First-principles data

* InPS2Se2 (P1), Te substituting for S (site 1 of 2), 1 in 12: r2SCAN calculated widest gap near the Fermi level 2.042 eV, calculated gap between filled and empty levels 2.042 eV
* tetragonal Ra₂LuMoO₆ (I4/mmm), substitutional phosphorus impurity at the oxygen site, 1 out of 18: r2SCAN lattice constant a 5.962 Å, lattice constant c 8.712 Å, mean distance from the doped site to its 2 nearest neighbours 2.393 Å, change in volume per atom 4.280 %
* hexagonal La₃MnGaS₇ (P6₃): r2SCAN+rVV10 (remark: not the ground state) energy of formation -2.1 eV/atom
* orthorhombic Ca₂Pt₃AlSi₄ (C222), substitutional nickel impurity at the platinum site (4-fold site), 1 out of 9: PBEsol density of states within about 0.4 eV of the Fermi level 0.370 states/eV per atom
* trigonal MgYPt₂Si₂ (P3̄m1), (112̄0) surface, film 8.4 angstroms in thickness: r2SCAN mean distance to the nearest neighbour 2.546 Å, distance between the film's outermost nuclei 6.734 Å, shortest distance between two atoms 2.361 Å
* Na₂Li₂PbSb₂, slab model of the (101̄1) surface, ca. 8 Å thick, in the ordered crystal's own setting, outermost Li sites occupied by Cu: r2SCAN ionization energy 4.0 eV
* orthorhombic vanadium(III) oxyfluoride (VOF) (Pnma), (001) surface, film 10.3 angstroms in thickness: HISS net moment 0.7 μB/atom
* orthorhombic SrCuSn₂ (Cmcm), (001) surface, film 6.8 angstroms in thickness: SOGGA (remark: doubtful) density of states within about 0.2 eV of the Fermi level 0.618 states/eV per atom
* cubic Laves phase TiCo₂, substitutional iridium impurity at the cobalt site, 1 out of 16: AM05 (remark: doubtful: it includes the strain energy of another functional's geometry) substitution energy -0.4 eV
* MgHfNiZn (F-43m), (110) surface, 11.1 Å film: HSE06 density of states within about 0.2 eV of the Fermi level 0.363 states/eV per atom
* tetragonal SrMg₄Ge₃ (P4/mmm): r2SCAN+SOC density of states within about 0.4 eV of the Fermi level 0.137 states/eV per atom
* monoclinic Ni₄Co₄Si₃Ge (Pm): PET-OMat-S (machine-learned potential) energy of formation -0.4 eV/atom
* rock-salt mercury(II) telluride: SCAN density of states within about 0.4 eV of the Fermi level 0.536 states/eV per atom
* orthorhombic BeZnS₂ (Pna2₁), (100) surface, film 9.3 angstroms in thickness: PBEsol electron affinity 3.0 eV
* cubic Co₂₁B₆Sn₂ (Fm3̄m), substitutional platinum impurity at the cobalt site (12-fold site), 1 out of 21: PBEsol density of states within about 0.4 eV of the Fermi level 1.176 states/eV per atom, spin polarisation near the Fermi level -33.28 %, net spin moment of the cell 16.9 μB, largest spin moment on one atom 1.145 μB
* rhombohedral SnGe₃ (R3m), (112̄0) surface, H-capped slab of thickness 8.3 Å: LDA ionization energy 4.5 eV
* Sr5Cu3 (Fmmm), Au substituting for Cu (site 3 of 3), 1 in 12: HSE06 density of states within about 0.4 eV of the Fermi level 0.579 states/eV per atom
* rhombohedral Ga₂Al₂N₃P (R3m): r2SCAN density of states within about 0.4 eV of the Fermi level 0.078 states/eV per atom
* monoclinic PbTiAlSnO₆ (Pm): MACE-MPA-0 (machine-learned potential) (remark: doubtful: it relaxed to a cell whose proportions differ from the given one's by over 8%) bulk modulus 72 GPa
* Pd6Ge2As (P31m), Si substituting for Ge, 1 in 12: HSE06 substitution energy -0.3 eV
* khatyrkite (Al₂Cu): r2SCAN+SOC density of states within about 0.4 eV of the Fermi level 0.319 states/eV per atom
* Ta5Mo (P-3m1), (10-10) surface, 12.0 Å film: HSE06 density of states within about 0.2 eV of the Fermi level 0.892 states/eV per atom
* cubic HfCu₂In (Fm3̄m), (110) surface, film 8.9 angstroms in thickness: HSE06 calculated band gap 0.0 eV
* Sc4CuTe (P21/m), Se substituting for Te, 1 in 4: LDA (remark: doubtful: it includes the strain energy of another functional's geometry) substitution energy -0.6 eV